Ca$_3$Zr$_2$Nb$_2$N$_8$ (space group C2) by DFT-LDA → ρ$_{calc}$ 5.14 g/cm³
HfTiSe$_4$ (space group P2/m) by optB86b-vdW → ρ$_{calc}$ 6.47 g/cm³, formation energy with respect to competing phases 15 meV/atom, electronic DOS g(E$_F$) 0.17 per eV per atom
CaAlGeH (space group R$\bar{3}$m) by r2SCAN+rVV10 → ρ$_{calc}$ 3.22 g/cm³, formation energy with respect to competing phases 20 meV/atom, atomisation energy per atom 3.63 eV per atom
LaNi$_2$Ga$_3$ (space group P6/mmm) by r²SCAN → ρ$_{calc}$ 7.83 g/cm³, formation energy with respect to competing phases 44 meV/atom, atomisation energy per atom 4.19 eV per atom, electronic DOS g(E$_F$) 0.54 per eV per atom
Mo$_5$N$_6$ (space group P6$_3$/mcm) by r²SCAN → ρ$_{calc}$ 8.17 g/cm³, atomisation energy per atom 5.77 eV per atom, electronic DOS g(E$_F$) 0.08 per eV per atom
CsRb$_3$Zn$_2$O$_4$ (space group Cm) by r²SCAN → ρ$_{calc}$ 4.91 g/cm³, formation energy with respect to competing phases 20 meV/atom, atomisation energy per atom 3.13 eV per atom
ThRhP (space group P$\bar{3}$m1) by r²SCAN → ρ$_{calc}$ 10.28 g/cm³, atomisation energy per atom 6.38 eV per atom, electronic DOS g(E$_F$) 0.344 per eV per atom
PbSnTe$_2$ (space group P4/nmm) by r2SCAN+rVV10 → ρ$_{calc}$ 7.31 g/cm³, formation energy with respect to competing phases 6 meV/atom, atomisation energy per atom 3.27 eV per atom
Sc$_2$Be$_2$I (space group P$\bar{6}$m2) by GGA-PBE → ρ$_{calc}$ 4.08 g/cm³, formation energy with respect to competing phases 74 meV/atom, atomisation energy per atom 3.76 eV per atom, electronic DOS g(E$_F$) 1.10 per eV per atom
NdPt4Ge12 (space group Im-3) by r²SCAN → ρ$_{calc}$ 9.23 g/cm³, formation energy with respect to competing phases 31 meV/atom, electronic DOS g(E$_F$) 0.53 per eV per atom
LaNi (space group Cmcm) by GGA-PBE → ρ$_{calc}$ 7.11 g/cm³, atomisation energy per atom 4.82 eV per atom, electronic DOS g(E$_F$) 0.81 per eV per atom
NdNi2As2 (space group P4/nmm, No. 129) by DFT-LDA → ρ$_{calc}$ 8.71 g/cm³, electronic DOS g(E$_F$) 0.33 per eV per atom
PoO2 (space group Fm-3m) by r²SCAN → ρ$_{calc}$ 9.87 g/cm³, formation energy with respect to competing phases 73 meV/atom, atomisation energy per atom 3.63 eV per atom [measured: density = 8.9 g/cm³ (cubic, 298 K)]
Li2MgGeO4 (space group P21/c) by r²SCAN → ρ$_{calc}$ 3.27 g/cm³, formation energy with respect to competing phases 6 meV/atom, atomisation energy per atom 4.86 eV per atom
CsSi2(NH)(NH2)N2 (space group P21) by r2SCAN+rVV10 → ρ$_{calc}$ 3.54 g/cm³, formation energy with respect to competing phases 30 meV/atom, atomisation energy per atom 4.49 eV per atom
Pb6PtI14 (space group P-1) by rev-vdW-DF2 → ρ$_{calc}$ 6.10 g/cm³, formation energy with respect to competing phases 39 meV/atom
Cs$_2$Cu$_4$O$_3$ (space group C2/m) by r2SCAN+rVV10 → ρ$_{calc}$ 4.78 g/cm³, formation energy with respect to competing phases 35 meV/atom, atomisation energy per atom 3.84 eV per atom
YRu (space group Pm$\bar{3}$m) by GGA-PBE → ρ$_{calc}$ 7.99 g/cm³, formation energy with respect to competing phases 53 meV/atom, atomisation energy per atom 5.73 eV per atom, electronic DOS g(E$_F$) 0.81 per eV per atom
Pa$_2$NiIn$_4$Sb$_2$ (space group I4/mmm) by r²SCAN → ρ$_{calc}$ 9.22 g/cm³, atomisation energy per atom 3.92 eV per atom, electronic DOS g(E$_F$) 0.721 per eV per atom
K3BrCl2 (space group I4/mmm) by r2SCAN+rVV10 → ρ$_{calc}$ 2.33 g/cm³, formation energy with respect to competing phases 7 meV/atom, atomisation energy per atom 3.32 eV per atom
defect chalcopyrite zinc thiogallate by r²SCAN → ρ$_{calc}$ 3.77 g/cm³, formation energy with respect to competing phases -30 meV/atom, atomisation energy per atom 3.60 eV per atom [measured: density = 3.8 g/cm³ (thiogallate)]
vacancy-ordered double perovskite Cs2ZrBr6 (space group Fm-3m) by rev-vdW-DF2 → ρ$_{calc}$ 4.40 g/cm³, formation energy with respect to competing phases -92 meV/atom
HfRhAu2 (space group Pmmn) by r²SCAN → ρ$_{calc}$ 16.64 g/cm³, formation energy with respect to competing phases 10 meV/atom, atomisation energy per atom 5.29 eV per atom, electronic DOS g(E$_F$) 0.46 per eV per atom
Mg2Zn11 (space group Pm-3) by GGA-PBEsol → ρ$_{calc}$ 6.53 g/cm³, electronic DOS g(E$_F$) 0.22 per eV per atom